DFT results

native oxide of molybdenum, modeled as amorphous MoO₃ with 4.1 OH per nm², MoCl5 adsorbed on a full inhibitor layer of ethanol (bound by EtOH + OH* → C2H5O* + H2O; 3.4 per nm²), A = 1.46 nm², P = 10 Pa | transition-state theory on HSE06-D3(BJ)//r²SCAN+rVV10 (remark: not checked against measurements; one patch of a glass that a learned potential made; with estimated vibrations) | log10 of the equilibrium fractional coverage by the intact molecule, ignoring reactions (400 °C): -4.6
β-Si₃N₄(0001) with Si-H and NH surface densities of 6.0 and 6.0 nm⁻², RuO4 adsorbed, A = 1.50 nm², P = 10 Pa | transition-state theory on r²SCAN+rVV10 (remark: not checked against measurements; an electron probably moves on adsorption) | log10 of the equilibrium fractional coverage by the intact molecule, ignoring reactions (250 °C): -6.5
Cu native-oxide surrogate, Cu₂O(100) with 5.6 bridging OH per square nanometer, tetrakis(dimethylamido)hafnium adsorbed on a full inhibitor layer of ethanol (bound by EtOH + OH* → C2H5O* + H2O; 5.6 per nm²), less one molecule per cell,, A = 1.43 nm², P = 10 Pa | transition-state theory on r²SCAN+rVV10 (remark: not checked against measurements; with estimated vibrations) | log10 of the equilibrium fractional coverage by the intact molecule, ignoring reactions (250 °C): -9.6
amorphous SiO2 with 4.1 OH per nm², hexanethiol adsorbed, 1.45 nm² cell, gas at 10 Pa | transition-state theory on HSE06-D3(BJ)//r²SCAN+rVV10 (remark: not checked against measurements; one patch of a glass that a learned potential made; the slab has a lower form) | log10 of the equilibrium fractional coverage by the intact molecule, ignoring reactions (250 °C): -3.5
adsorbate-free Si(100) with p(2×2) dimer buckling, SnCl4 adsorbed, A = 1.18 nm², P = 10 Pa | transition-state theory on rev-vdW-DF2//r²SCAN+rVV10 (remark: this method missed its lab check on desorption; a lower, reacted state exists) | log10 of the equilibrium fractional coverage by the intact molecule, ignoring reactions (250 °C): -6.9
bare Ru(0001), HfI4 adsorbed on a full inhibitor layer of butanethiol (bound by BuSH → C4H9S* + ½ H2; 5.7 per nm²), less one molecule per cell,, 1.57 nm² cell, gas at 10 Pa | transition-state theory on r²SCAN+rVV10 (remark: not checked against measurements; it binds more strongly between the inhibitors; rates may be too high at low temperature; with estimated vibrations) | log10 of the equilibrium fractional coverage by the intact molecule, ignoring reactions (250 °C): -8.0
a-Al₂O₃ slab with 7.2 surface OH per nm², tricarbonyl(cycloheptatriene)molybdenum adsorbed on a full inhibitor layer of bis(dimethylamino)dimethylsilane (bound by SiMe2(NMe2)2 + H* → SiC4H12N* + C2H7N; 1.8 per nm²), less one molecule per cell,, A = 1.11 nm², P = 10 Pa | transition-state theory on HSE06-D3(BJ)//r²SCAN+rVV10 (remark: not checked against measurements; one patch of a glass that a learned potential made; the slab has a lower form; with estimated vibrations) | log10 of the equilibrium fractional coverage by the intact molecule, ignoring reactions (250 °C): -4.7
bare Mo(110), Mo(CO)6 adsorbed on a full inhibitor layer of trimethoxy(propyl)silane (bound by Si(nPr)(OMe)3 → SiC5H13O2* + CH2O* + ½ H2; 2.0 per nm²), less one molecule per cell,, 1.54 nm² cell, gas at 10 Pa | transition-state theory on rev-vdW-DF2//r²SCAN+rVV10 (remark: not checked against measurements; the adsorbed molecule has taken so much charge that it has all but reacted; the inhibitors move aside, over an unknown barrier; with estimated vibrations) | log10 of the equilibrium fractional coverage by the intact molecule, ignoring reactions (250 °C): 0.0
amorphous Si₂N₂O slab bearing NH₂ (1.7 nm⁻²), OH (3.4 nm⁻²) and NH (3.4 nm⁻²), tricarbonyl(trimethylenemethane)ruthenium adsorbed, A = 1.18 nm², P = 10 Pa | transition-state theory on ωB97M-V//r²SCAN+rVV10 (remark: not checked against measurements; one patch of a glass that a learned potential made; the slab has a lower form) | log10 of the equilibrium fractional coverage by the intact molecule, ignoring reactions (250 °C): -6.6
bare W(110), WCl5 adsorbed on a full inhibitor layer of aniline (bound by aniline → C6H6N* + ½ H2; 2.0 per nm²), less one molecule per cell,, 1.48 nm² cell, gas at 10 Pa | transition-state theory on rev-vdW-DF2//r²SCAN+rVV10 (remark: not checked against measurements; with estimated vibrations) | log10 of the equilibrium fractional coverage by the intact molecule, ignoring reactions (400 °C): 0.0
a-HfO₂ slab with 6.7 surface OH per nm², HfI4 adsorbed on a full inhibitor layer of trimethoxy(propyl)silane (bound by Si(nPr)(OMe)3 + H* → SiC5H13O2* + CH4O; 2.5 per nm²), A = 1.19 nm², P = 10 Pa | transition-state theory on optB88-vdW//r²SCAN+rVV10 (remark: not checked against measurements; one patch of a glass that a learned potential made; with estimated vibrations) | log10 of the equilibrium fractional coverage by the intact molecule, ignoring reactions (250 °C): -7.8
bare Cu(111) surface, Si2Cl6 adsorbed, A = 0.88 nm², P = 10 Pa | transition-state theory on r²SCAN+rVV10 (remark: a lower, reacted state exists) | log10 of the equilibrium fractional coverage by the intact molecule, ignoring reactions (250 °C): -7.3
hydroxylated monoclinic ZrO2(-111), with 4.5 bridging OH per nm², H2O adsorbed on a full inhibitor layer of butylphosphonic acid (bound by BuPO3H2 + OH* → PC4H10O3* + H2O; 4.5 per nm²), 1.33 nm² cell, gas at 10 Pa | transition-state theory on optB88-vdW//r²SCAN+rVV10 (remark: r2SCAN+rVV10 missed its lab check on layers' densities and losses; the reference surface relaxed to a lower form) | log10 of the equilibrium fractional coverage by the intact molecule, ignoring reactions (250 °C): -7.0
TiN (100), bare, (2,4-dimethylpentadienyl)(ethylcyclopentadienyl)ruthenium adsorbed on a full inhibitor layer of aniline (bound by aniline → C6H6N* + ½ H2; 4.5 per nm²), less one molecule per cell,, A = 1.78 nm², P = 10 Pa | transition-state theory on optB88-vdW//r²SCAN+rVV10 (remark: not checked against measurements; its electronic state is in doubt; with estimated vibrations) | log10 of the equilibrium fractional coverage by the intact molecule, ignoring reactions (250 °C): -6.7
a-TiO₂ slab with 4.1 surface OH per nm², MoCl5 adsorbed, A = 1.46 nm², P = 10 Pa | transition-state theory on r²SCAN+rVV10 (remark: not checked against measurements; includes a surface proton's move; one patch of a glass that a learned potential made) | log10 of the equilibrium fractional coverage by the intact molecule, ignoring reactions (250 °C): -0.8
model native oxide of W: a-WO₃, 4.1 OH nm⁻², MoO2Cl2 adsorbed on a full inhibitor layer of (dimethylamino)trimethylsilane (bound by SiMe3(NMe2) + H* → SiC3H9* + C2H7N; 2.7 per nm²), A = 1.46 nm², P = 10 Pa | transition-state theory on r²SCAN+rVV10 (remark: not checked against measurements; one patch of a glass that a learned potential made; with estimated vibrations) | log10 of the equilibrium fractional coverage by the intact molecule, ignoring reactions (400 °C): -10.1
H/Si₀.₅Ge₀.₅(100)-(2×1) (two H per dimer, one on each atom), PH3 adsorbed, A = 1.22 nm², P = 10 Pa | transition-state theory on rev-vdW-DF2//r²SCAN+rVV10 (remark: not checked against measurements; one random arrangement of the alloy) | log10 of the equilibrium fractional coverage by the intact molecule, ignoring reactions (250 °C): -8.6
AlN(0001) fully covered by NH₂ and NH₃ in a 3:1 ratio, one per top Al site, bis(cyclopentadienyl)ruthenium adsorbed, A = 1.00 nm², P = 10 Pa | transition-state theory on optB88-vdW//r²SCAN+rVV10 (remark: not checked against measurements; the polar slab has an unscreened field) | log10 of the equilibrium fractional coverage by the intact molecule, ignoring reactions (250 °C): -6.9